{"compound": "intermediate in the gas-phase exchange of ligands between Ga(CH3)3 and Al(C2H5)3 to give Ga(C2H5)(CH3)2 and Al(C2H5)2(CH3)", "system": "total spin 0, having both the existing and the new bonds", "method": "r2SCAN-D4//ωB97X-D3(BJ)", "remark": "not checked against measurements", "H − H(separated reactants) at 298 K [kJ mol⁻¹]": -74.2}
{"compound": "product complex for the gas-phase ligand-exchange reaction GaF3 + TiCl4 → GaClF2 + TiCl3F", "system": "spin singlet", "method": "r2SCAN-D4//ωB97X-D3(BJ)", "remark": "not checked against measurements", "H − H(separated reactants) at 298 K [kJ mol⁻¹]": -165.8}
{"compound": "product complex for the gas-phase silylation reaction WBr5 + Si2H6 → W(SiH3)Br4 + SiH3Br", "system": "2S+1 = 2", "method": "ωB97M-V//ωB97X-D3(BJ)", "remark": "not checked against measurements; strong spin-orbit coupling is left out", "H − H(separated reactants) at 298 K [kJ mol⁻¹]": -57.0}
{"compound": "product complex of the gas-phase protolysis Rh(acac)(cod) + HI → Rh(cod)I + Hacac", "system": "singlet; Hacac: acetylacetone (enol), acac: acetylacetonate, cod: 1,5-cyclooctadiene", "method": "ωB97M-V//ωB97X-D3(BJ)", "remark": "not checked against measurements", "H − H(separated reactants) at 298 K [kJ mol⁻¹]": -70.5}
{"compound": "an intermediate of the gas-phase oxidative addition RhH(CO)3 + H2 → RhH3(CO)3", "system": "singlet, with both the old and the new bonds", "method": "r2SCAN-D4//ωB97X-D3(BJ)", "remark": "not checked against measurements", "H − H(separated reactants) at 298 K [kJ mol⁻¹]": -10.0}
{"compound": "product complex of the gas-phase reaction Hf(CH3)2Cp2 + SiH(OSiH3)3 → Hf(Si(OSiH3)3)(CH3)2Cp + CpH", "system": "singlet; second reactant: a molecular model of a hydride; surface modeled: silica", "method": "ωB97M-V//ωB97X-D3(BJ)", "remark": "not checked against measurements", "H − H(separated reactants) at 298 K [kJ mol⁻¹]": 179.7}
{"compound": "the product complex of the gas-phase ligand exchange CoCl2 + Al(CH3)3 → Co(CH3)Cl + Al(CH3)2Cl", "system": "quartet", "method": "PW6B95-D3(BJ)//ωB97X-D3(BJ)", "remark": "not checked against measurements", "H − H(separated reactants) at 298 K [kJ mol⁻¹]": -153.3}
{"compound": "gas-phase complex formed between TiI4 and (CH3)2NNH2 before protolysis releases HI and leaves Ti(CH3N(CH3)NH)I3", "system": "spin singlet", "method": "ωB97M-V//ωB97X-D3(BJ)", "remark": "not checked against measurements", "H − H(separated reactants) at 298 K [kJ mol⁻¹]": -64.5}
{"compound": "reactant complex of the gas-phase protolysis Ir(MeCp)(chd) + HCOOH → Ir(HCOO)(chd) + MeCpH", "system": "singlet; MeCpH: 1-methylcyclopentadiene, chd: 1,3-cyclohexadiene", "method": "PW6B95-D3(BJ)//ωB97X-D3(BJ)", "remark": "not checked against measurements", "H − H(separated reactants) at 298 K [kJ mol⁻¹]": -28.6}
{"compound": "the reactant complex of the gas-phase protolysis WO2Cl2 + CH3OH → WO2(CH3O)Cl + HCl", "system": "singlet", "method": "r2SCAN-D4//ωB97X-D3(BJ)", "remark": "not checked against measurements", "H − H(separated reactants) at 298 K [kJ mol⁻¹]": -52.5}
{"compound": "reactant complex of the gas-phase reaction HN(CH3)2 + Si(NH2)(OSiH3)3 → NH3 + Si(OSiH3)3(N(CH3)2)", "system": "singlet; second reactant: a molecular model of an amino group on oxide; surface modeled: silicon oxynitride", "method": "r2SCAN-D4//ωB97X-D3(BJ)", "remark": "not checked against measurements", "H − H(separated reactants) at 298 K [kJ mol⁻¹]": -24.9}
{"compound": "the reactant complex of the gas-phase abstraction Cu(iPr-amd) + H → Cu(CH3CH(CH2)NC(CH3)NCH(CH3)CH3) + H2", "system": "doublet; iPr-amd: N,N'-diisopropylacetamidinate", "method": "r2SCAN-D4//ωB97X-D3(BJ)", "remark": "not checked against measurements", "H − H(separated reactants) at 298 K [kJ mol⁻¹]": -227.6}